First-principles data

Compound, Space group, Functional, Remark, Formation energy from the elements [eV/atom]
Lu₄N₂TeSSe, "Cm, monoclinic", r²SCAN, -, -1.97
Hf2CrN, Immm, HSE06, doubtful: it relaxed to a cell whose proportions differ from the given one's by over 8%, -0.66
La₂NbVO₈, "I-4m2, tetragonal", rSCAN, doubtful: it includes the strain energy of another functional's geometry, -3.38
Rh₄Ni, "I4/m, tetragonal", r2SCAN+rVV10, -, 0.04
AlGa₄NPAs₃, "Cm, monoclinic", HSE06, -, -0.39
Fr₂NaGaCl₃F₃, "Fmm2, orthorhombic", PET-MAD-S 1.6 (machine-learned potential), -, -2.42
Zn₃SSe₂, "P3m1, trigonal", r²SCAN, -, -0.88
BaSnS2, P21/m, PBEsol, -, -1.29
Hf₂ZnN, "Cmcm, orthorhombic", r²SCAN, -, -1.09
AgZn₂AlSO₃, "Cm, monoclinic", r2SCAN+D4, -, -1.60
Y₂PtAg, "Amm2, orthorhombic", r²SCAN, -, -0.85
LuInO2F2, Pc, r²SCAN, -, -3.19
PbGeAs₂, "I-42d, tetragonal", r²SCAN, -, 0.05
MoCu3Al2, P4/mmm, HSE06, -, -0.03
ordered SrSe₀.₅Te₀.₅, "R-3m, rhombohedral", r²SCAN, -, -2.19
Ni₃In₂Sn, "P6/mmm, hexagonal", SevenNet-0 (machine-learned potential), -, -0.21
Zn₂Sn₃O₈, "C2/m, monoclinic", WC, -, -1.54
Zr₄InGeN₂, "P-6m2, hexagonal", HSE06, -, -1.22
SrCdO₂, "Pnma, orthorhombic", LDA, doubtful: it includes the strain energy of another functional's geometry, -2.22
TaTiV2N4, Pmm2, optPBE-vdW, -, -1.32
Ti₃B₄, "Immm, orthorhombic", PBEsol, -, -1.00
LaYAuZn, "F-43m, cubic", PBEsol, -, -0.53
CdIr₂Sn₂, "P-3m1, trigonal", LDA+SOC, doubtful: it includes the strain energy of another functional's geometry, -0.12
CdAgBi, P63mc, SCAN, doubtful: it includes the strain energy of another functional's geometry, 0.09